Task: estimate the LAK result for MgMn2O8 (P-3m1) (remark: doubtful: it includes the strain energy of another functional's geometry).
Answer: formation energy -1.44 eV atom⁻¹

Q: What does GGA-PBEsol give for orthorhombic Cu2ZnGeS4?
A: The formation energy is -0.49 eV atom⁻¹.